Calculated properties

PBEsol+SOC predicts that BaZrCo2 (P4/mmm) has a D(E) averaged from about 0.2 eV below to about 0.2 eV above E_F of 1.304 states/eV per atom, a largest local magnetic moment (spin contribution) of 0.752 Bohr magnetons and a magnitude of the largest atomic orbital magnetic moment of 0.066 Bohr magnetons.
DFT-PBEsol predicts that C3 Hf2 V2 (I4/mmm) has a D(E) averaged from about 0.2 eV below to about 0.2 eV above E_F of 0.800 states/eV per atom, a G_VRH of 135.5 GPa, a Young's modulus (Voigt–Reuss–Hill average) of 338.0 GPa, a single-crystal elastic constant C11 of 457.8 GPa, a single-crystal elastic constant C12 of 99.35 GPa and a single-crystal elastic constant C13 of 127.6 GPa.
DFT-PBEsol predicts that blue gold (AuIn2) (-0.5% biaxial strain in the (110) plane) has a D(E) averaged from about 0.2 eV below to about 0.2 eV above E_F of 0.344 states/eV per atom, an avg. Fermi velocity v_F of 11.52 10⁵ m/s, a total energy per atom referenced to zero strain of 0.137 meV atom⁻¹ and an average in-plane normal stress (+ tensile, − compressive) of -0.317 GPa.
HSE12s gives Ba1 Co1 Fe1 P2 (I-4m2) a D(E) averaged from about 0.2 eV below to about 0.2 eV above E_F of 0.241 states/eV per atom.
DFT-HSE06 gives V2MoRu (P4/mmm) a D(E) averaged from about 0.2 eV below to about 0.2 eV above E_F of 0.314 states/eV per atom and an avg. Fermi velocity v_F of 5.351 10⁵ m/s.
r2SCAN+SOC gives TaGe2 (P6222) (at 15 GPa) a D(E) averaged from about 0.2 eV below to about 0.2 eV above E_F of 0.334 states/eV per atom.
WC predicts that B19 MoRh (Pmma) (-1.2% uniaxial strain along [010]) has a D(E) averaged from about 0.2 eV below to about 0.2 eV above E_F of 0.770 states/eV per atom, an avg. Fermi velocity v_F of 5.228 10⁵ m/s, a total energy per atom referenced to zero strain of 3.264 meV atom⁻¹ and an applied uniaxial stress (σ > 0 for tension) of -5.911 GPa.
HSE06+D3(BJ) predicts that Ag1 Br1 Cl1 (P21/m) (+2% uniaxial strain along [010], other dimensions held) has a D(E) averaged from about 0.2 eV below to about 0.2 eV above E_F of 0.570 states/eV per atom, a total energy per atom referenced to zero strain of 2.040 meV atom⁻¹ and an applied uniaxial stress (σ > 0 for tension) of 1.238 GPa.